1. CaFeO2Cl in No. 12, v_Fe^{×}, 30-atom cell, from the pure elements: HSE06 (remark: not the ground state; doubtful: it includes the strain energy of another functional's geometry) defect formation energy 7.2 eV
2. Fe2Pt4Ni3 in No. 12, Fe_Ni^{×} (next to 4 Fe and 8 Pt), 36-atom cell, from the pure elements: r2SCAN defect formation energy -0.2 eV